Simulation summary

| compound | space group | theory | result |
|---|---|---|---|
| RbAs | No. 19 | r2SCAN+rVV10 | average Bader charge of Rb 0.74 e; average Bader charge of As -0.74 e |
| InAs3O9 | Cc | DFT (r2SCAN) | average Bader charge of In 2.13 e; average Bader charge of As 2.87 e; average Bader charge of O -1.19 e |
| AgSrF<sub>6</sub> | No. 2 | DFT (r2SCAN) | average Bader charge of Ag 1.78 e; average Bader charge of Sr 1.78 e; average Bader charge of F -0.59 e |
| Ca2Au3InGe4 | P-4m2 | DFT (r2SCAN) | average Bader charge of Ca 1.46 e; average Bader charge of Au -0.97 e; average Bader charge of In 0.47 e; average Bader charge of Ge -0.12 e |
| YSm<sub>2</sub>Na<sub>3</sub>S<sub>6</sub> | No. 12 | DFT (r2SCAN) | average Bader charge of Na 0.87 e; average Bader charge of Sm 1.95 e; average Bader charge of Y 2.04 e; average Bader charge of S -1.42 e |
| spinel Zr<sub>3</sub>N<sub>4</sub> | - | DFT (r2SCAN) | average Bader charge of Zr 2.39 e; average Bader charge of N -1.79 e |
| Pt<sub>3</sub>CoLa<sub>4</sub> | No. 25 | DFT (r2SCAN) | average Bader charge of La 1.39 e; average Bader charge of Co -0.99 e; average Bader charge of Pt -1.52 e |
| YCr6P4 | P-6m2 | DFT (r2SCAN) | average Bader charge of Y 1.72 e; average Bader charge of Cr 0.73 e; average Bader charge of P -1.52 e |
| Al<sub>4</sub>Ga<sub>4</sub>Ba<sub>3</sub> | No. 71 | DFT (r2SCAN) | average Bader charge of Ba 1.19 e; average Bader charge of Ga -1.42 e; average Bader charge of Al 0.53 e |
| SrCsAsCl<sub>6</sub> | No. 149 | r2SCAN+rVV10 | average Bader charge of Cs 0.90 e; average Bader charge of Sr 1.63 e; average Bader charge of As 1.38 e; average Bader charge of Cl -0.65 e |
| Ni<sub>3</sub>La<sub>4</sub>Sb<sub>8</sub> | No. 115 | r2SCAN+rVV10 | average Bader charge of La 1.51 e; average Bader charge of Ni -0.37 e; average Bader charge of Sb -0.62 e |
| RuCuLa<sub>2</sub>O<sub>6</sub> | No. 2 | r2SCAN+U | average Bader charge of La 2.15 e; average Bader charge of Cu 1.17 e; average Bader charge of Ru 1.83 e; average Bader charge of O -1.22 e |
| LiGdS2 | R-3m | DFT (r2SCAN) | average Bader charge of Li 0.91 e; average Bader charge of Gd 1.92 e; average Bader charge of S -1.42 e |
| HgNaFrSe<sub>2</sub> | No. 67 | r2SCAN+rVV10 | average Bader charge of Fr 0.81 e; average Bader charge of Na 0.83 e; average Bader charge of Hg 0.22 e; average Bader charge of Se -0.93 e |
| In<sub>4</sub>PtRh<sub>3</sub> | No. 139 | DFT (r2SCAN) | average Bader charge of Rh -0.66 e; average Bader charge of Pt -1.00 e; average Bader charge of In 0.75 e |
| Nb2VIr | P42/mmc | DFT (r2SCAN) | average Bader charge of Nb 0.77 e; average Bader charge of V 0.76 e; average Bader charge of Ir -2.30 e |
| Sr<sub>2</sub>AgB<sub>2</sub>O<sub>6</sub> | No. 12 | DFT (r2SCAN) | average Bader charge of Ag 0.95 e; average Bader charge of Sr 1.66 e; average Bader charge of B 2.39 e; average Bader charge of O -1.51 e |
| MgSrF<sub>4</sub> | No. 36 | DFT (r2SCAN) | average Bader charge of Sr 1.74 e; average Bader charge of Mg 1.79 e; average Bader charge of F -0.88 e |
| Pt<sub>14</sub>FeMn | No. 38 | DFT (r2SCAN) | average Bader charge of Mn 1.06 e; average Bader charge of Fe 0.95 e; average Bader charge of Pt -0.14 e |
| Ga<sub>2</sub>ZnAg | No. 123 | DFT (r2SCAN) | average Bader charge of Ag -0.24 e; average Bader charge of Zn 0.20 e; average Bader charge of Ga 0.02 e |
| Cu<sub>4</sub>Mg<sub>2</sub>Ca<sub>3</sub> | No. 12 | DFT (r2SCAN) | average Bader charge of Ca 1.32 e; average Bader charge of Mg 1.16 e; average Bader charge of Cu -1.57 e |
| BaRh3B2 | P6/mmm | DFT (r2SCAN) | average Bader charge of Ba 1.15 e; average Bader charge of Rh -0.30 e; average Bader charge of B -0.12 e |
| PuVO3 | P21/c | r2SCAN+U | average Bader charge of Pu 2.11 e; average Bader charge of V 1.92 e; average Bader charge of O -1.34 e |
| Zn<sub>3</sub>Pd<sub>5</sub> | No. 55 | DFT (r2SCAN) | average Bader charge of Pd -0.31 e; average Bader charge of Zn 0.52 e |
| SnTe2S6 | C2/m | r2SCAN+rVV10 | average Bader charge of Sn 1.67 e; average Bader charge of Te 1.25 e; average Bader charge of S -0.70 e |
| V<sub>2</sub>B<sub>3</sub> | No. 63 | DFT (r2SCAN) | average Bader charge of V 1.20 e; average Bader charge of B -0.80 e |
| AgCuMg<sub>2</sub>As<sub>2</sub> | No. 6 | DFT (r2SCAN) | average Bader charge of Mg 1.63 e; average Bader charge of Cu -0.44 e; average Bader charge of Ag -0.63 e; average Bader charge of As -1.10 e |
| Sr<sub>5</sub>SiO<sub>4</sub>Br<sub>6</sub> | No. 15 | DFT (r2SCAN) | average Bader charge of Sr 1.63 e; average Bader charge of Si 3.28 e; average Bader charge of O -1.63 e; average Bader charge of Br -0.81 e |
| RuSc<sub>6</sub>Ge<sub>2</sub> | No. 189 | DFT (r2SCAN) | average Bader charge of Sc 1.40 e; average Bader charge of Ru -3.66 e; average Bader charge of Ge -2.36 e |
| MnAgNaBr<sub>4</sub> | No. 74 | r2SCAN+U+rVV10 | average Bader charge of Na 0.87 e; average Bader charge of Ag 0.54 e; average Bader charge of Mn 1.32 e; average Bader charge of Br -0.68 e |
| InAuEu | No. 62 | DFT (r2SCAN) | average Bader charge of Eu 1.32 e; average Bader charge of Au -1.37 e; average Bader charge of In 0.06 e |
| Zn<sub>2</sub>Ag<sub>2</sub>Mg<sub>3</sub>P<sub>4</sub> | No. 164 | DFT (r2SCAN) | average Bader charge of Mg 1.67 e; average Bader charge of Ag -0.39 e; average Bader charge of Zn 0.65 e; average Bader charge of P -1.38 e |